Computed values

La2PdAgGe2(11-20) (space group P-6m2, No. 187), slab thickness = 11.0 Å | PBEsol | surface formation energy 1.28 J/m^2
LaH2I (space group P-3m1) | LDA (VWN) | average electron effective mass 1.12 m_0
NiSn(10-10) (space group P6_3/mmc, No. 194), slab thickness = 13.6 Å | PBEsol | electron work function 4.23 eV
A15 Ti3Au, Hf_Ti defect, 1 in every 24 substituted | HSE06 | electronic DOS in a window of about ±0.4 eV centered on the Fermi energy 0.656 states/eV per atom
VMo4GeSi2 (space group C2/c), Zn substituting for Ge, 1 in 4 | PBEsol | ΔE_sub 0.10 eV
Nb4SiC2 (space group Cmcm, No. 63), V_Nb (q = 0) defect (4-fold site), 42-atom supercell | r2SCAN+SOC | electronic DOS in a window of about ±0.4 eV centered on the Fermi energy 0.376 states/eV per atom
Sr3Ag2Zn2P4 (space group P-3m1, No. 164) | PBEsol | lattice parameter a 4.243 angstrom | cell parameter along the c axis 15.20 angstrom
Na5InS4(100) (space group P2_1/m, No. 11), slab thickness = 13.4 Å | HISS | calculated energy band gap 3.31 eV
Sr4BiTe2Br (space group I4/mmm) | PBEsol | calculated minimum direct band gap 0.876 eV
RhPt2Al3, (110)-oriented slab, approx. thickness 8 Å, Ru instead of the outermost Al | PBEsol | magnetic moment per atom 0.36 μ_B/atom
NbS2Br2, 2D sheet | PBEsol | calculated largest eigenvalue gap in the neighborhood of the Fermi level 1.548 eV | calculated HOMO-LUMO energy gap ΔEHL 1.548 eV
tellurium dioxide (TeO2) (space group C2/c, No. 15), Fe_Te defect, 1 in every 8 substituted | r2SCAN+rVV10 | average distance from the impurity site to the 4 nearest atoms 1.852 angstrom | per-atom volume change ΔV/V0 -2.620 %
HfTaNiSi2(010) (space group C2/m, No. 12), slab thickness = 5.7 Å | r2SCAN+rVV10 (remark: doubtful: it includes the strain energy of another functional's geometry) | surface formation energy 2.83 J/m^2
layered LiMoO2 (space group R-3m, No. 166) | HSE12s | electronic DOS in a window of about ±0.2 eV centered on the Fermi energy 0.198 states/eV per atom | mean magnitude of the group velocity on the Fermi surface 7.968 10⁵ m/s
Ta2NbW3C6 (space group Cm, No. 8), Hf_W defect (site 2 of 3), 1 in every 6 substituted | MS-PBEl | electronic DOS in a window of about ±0.4 eV centered on the Fermi energy 0.530 states/eV per atom
AgCu5Zn4(110) (space group P4/mmm, No. 123), slab thickness = 6.2 Å | PBEsol (remark: doubtful: the cells may differ in a second way, such as a distortion that only some of them made, so their differences needn't come from the stated change) | electronic DOS in a window of about ±0.2 eV centered on the Fermi energy 0.316 states/eV per atom
Sr3Cu2In4(110) (space group C2/m, No. 12), slab thickness = 12.9 Å | PET-MAD-S 1.6 (machine-learned potential) (remark: doubtful: the cells may differ in a second way, such as a distortion that only some of them made, so their differences needn't come from the stated change) | surface formation energy 0.76 J/m^2
Nb2AlC MAX phase (space group P63/mmc), Cd substituting for Al, 25% Cd | HSE12s | electronic DOS in a window of about ±0.4 eV centered on the Fermi energy 0.337 states/eV per atom
Ca6Pt5Ag(010) (space group Cmmm, No. 65), slab thickness = 14.6 Å | PBEsol | electronic DOS in a window of about ±0.2 eV centered on the Fermi energy 0.194 states/eV per atom
CsBiSTe (space group R3m, No. 160) | MACE-MPA-0 (machine-learned potential) | average volume per atom 36.6 Å^3/atom
AgCu7 (space group Cmmm, No. 65) | HSE06 | electronic DOS in a window of about ±0.4 eV centered on the Fermi energy 0.219 states/eV per atom
In2Al3PAs4 (space group I-4m2, No. 119), Ge_As defect (site 1 of 2), 1 in every 12 substituted | r2SCAN | ΔE_sub 1.80 eV
Pt4NiCu5, (100)-oriented slab, about 13 Å thick, orientation given in the ordered crystal's axes, with cobalt in place of the outermost copper | BLYP | electronic DOS in a window of about ±0.2 eV centered on the Fermi energy 0.971 states/eV per atom | spin polarisation of the electronic states near the Fermi level -50.28 % | highest spin moment of any atom 2.050 Bohr magnetons
ScCo6Ge6 (space group P6/mmm), (10-11) surface, 7.5 Å film | r2SCAN | electron work function 4.95 eV
Mo2Ir5Pt (space group Amm2) | PBEsol | electronic DOS in a window of about ±0.4 eV centered on the Fermi energy 0.728 states/eV per atom
HgGeTe (space group P3m1, No. 156) | LDA (remark: doubtful: it includes the strain energy of another functional's geometry) | heat of formation 0.00 eV per atom
NbMo3(0001) (space group R-3m, No. 166), slab thickness = 3.7 Å | PET-MAD-S 1.6 (machine-learned potential) | surface formation energy 2.97 J/m^2
Nb3WCN3(11-20) (space group P3m1, No. 156), slab thickness = 5.9 Å | HSE12s | electron work function 4.25 eV
PrAlGe(110) (space group I4_1md, No. 109), slab thickness = 4.4 Å | PBEsol | electron work function 3.48 eV
DyNiSi2 (space group Cmcm, No. 63) | HSE06 (remark: not the ground state) | calculated energy band gap 0.00 eV
CdHgV2O6 (space group P1) | rev-vdW-DF2 | calculated energy band gap 0.88 eV
Cu6InSi (space group Pmm2, No. 25), V_In (q = 0) defect, 32-atom supercell | GAM | electronic DOS in a window of about ±0.4 eV centered on the Fermi energy 0.305 states/eV per atom